monoclinic hafnium oxide, N_O–N_O complex, charge -1, spin 1/2, on the O site with 4 Hf at a mean 2.20 Å and the O site with 4 Hf at a mean 2.20 Å, about Ci symmetry, nucleus: Hf with 6 O at 2.06 to 2.27 Å and 1 N at 2.23 Å, 2.23 Å from the atom with the most spin, mean of 2 alike | r²SCAN on HSE06 geometries (remark: this charge is never the stable one; the isotropic part lacks core polarization) | A_iso(¹⁷⁷Hf) 17.5 MHz | ¹⁷⁷Hf dipolar HFC A_dip (A∥ = A_iso + 2A_dip) 3.26 MHz